Calculated properties

Sr4HfCoO8 (space group Cmmm), neutral interstitial O, 28-atom cell, μ_i = μ_i(pure element)
functional: PBEsol
defect formation energy: 0.27 eV

Sr2Au3CuGa4 (space group C222), neutral interstitial Cu, 30-atom cell, μ_i = μ_i(pure element)
functional: r²SCAN
defect formation energy: 0.99 eV

RbLiTe (space group P4/nmm), neutral interstitial H, 48-atom cell, μ_i = μ_i(pure element)
functional: MACE-MPA-0 (machine-learned potential)
defect formation energy: 0.96 eV

Mg2CdZn3S6 (space group Cm), neutral S vacancy (next to 4 Zn), 24-atom cell, μ_i = μ_i(pure element)
functional: r²SCAN
defect formation energy: 4.28 eV

ScRu2Ga2 (space group P4/mbm), neutral Sc vacancy, 30-atom cell, from the pure elements
functional: r2SCAN+SOC
remark: doubtful: it includes the strain energy of another functional's geometry
defect formation energy: 0.46 eV

Zr4MoIn3 (space group P4/mmm), neutral Zr vacancy (12-fold site), 32-atom cell, μ_i = μ_i(pure element)
functional: r2SCAN+D3(BJ)
defect formation energy: 1.16 eV

YTl2BiS4 (space group P2/m), neutral Bi-on-Tl antisite (site 1 of 2), 32-atom cell, from the pure elements
functional: r²SCAN
defect formation energy: 2.17 eV

CoPd8 (space group I4/mmm), neutral Pd vacancy (next to 1 Co and 11 Pd), 27-atom supercell, Pd-rich conditions
functional: r²SCAN
defect formation energy: 1.52 eV